DFT results

Y3U2O10(111) [C2/m, #12] by r2SCAN → semilocal electron affinity 4.65 eV, semilocal ionisation energy 5.00 eV
Sr2CuTeO6 [I4/m] by HSE06 → net moment 0.00 μB/atom
SrZrTe3 [Pnma, #62] by r²SCAN+rVV10 → energy of formation -1.39 eV/atom
ZrVTc [Imma] by r2SCAN → bulk modulus 193 GPa
Hf8Sn7GeO32(010) [Fmmm, #69] by r2SCAN → surface energy 1.24 J/m2
K2Si4O9 [P-1] by HSE06 → computed band gap 6.27 eV
GeS [Cmcm, #63] by optB86b-vdW → computed band gap 0.00 eV; vs expt.: GeS (orthorhombic, Pnma): band gap = 1.8 eV
CuGe2As3(001) [Cc, #9] by r2SCAN → adsorption energy of whole H2O in r2SCAN -0.32 eV
Ag3Sn2Te4 [C2/c, #15] by r²SCAN+rVV10 → net moment 0.00 μB/atom
HoSb(100) [Fm-3m, #225] by r2SCAN → surface energy 0.62 J/m2
SrPbLa8Si6O26 [P3, #143] by r2SCAN → volume 14.1 Å³/atom
Mg13In3 [Amm2, #38] by r2SCAN → computed band gap 0.00 eV
Ba2CaWO6 [Fm-3m] by r²SCAN+U, scaled to measurement → energy of Mn²⁺'s emission from r2SCAN+U 1.92 eV
Ti3GeN2(10-10) [P63/mmc, #194] by r2SCAN → adsorption energy of H by r2SCAN -0.05 eV, adsorption energy of OH by r2SCAN -1.347 eV, adsorption energy of H less that of OH by r2SCAN 1.29 eV
HoGa [Cmcm, #63] by r2SCAN → density 8.38 g/cm³, energy above competing phases -43 meV/atom, states at Fermi level 0.54 per eV per atom
triclinic BiTaO4, Fe_i by r²SCAN, against HSE06's band edges → defect's donor level, below the conduction-band bottom 0.96 eV, defect's deepest level, from the nearer band edge 1.67 eV
Ir3S8 [R-3, #148] by r²SCAN+rVV10 → density 7.62 g/cm³, energy above competing phases -27 meV/atom, cohesive energy 4.77 eV/atom
K2Zn3O4 [C2/c, #15] by HSE06 → computed least direct gap 3.06 eV, density 4.22 g/cm³, energy above competing phases -18 meV/atom
Ba2Cu3VS6 [C2/c, #15] by r2SCAN → density 4.46 g/cm³, energy above competing phases 23 meV/atom, cohesive energy 4.44 eV/atom
CuIn2PS2 [I-4m2] by HSE06 → volume 22.9 Å³/atom
Hg2InBr(150) [Cmcm, #63] by r²SCAN+rVV10 → surface energy 0.36 J/m2
hcp Hf(21-30) by r2SCAN → work function 3.36 eV; vs expt.: Hf (P63/mmc): work function = 3.53 eV (Richardson plot, bulk metal, thermionic emission)
BaSi(010) [Cmcm, #63] by r2SCAN → work function 1.52 eV
HfAu3 [Pmmn, #59] by r2SCAN → bulk modulus 168 GPa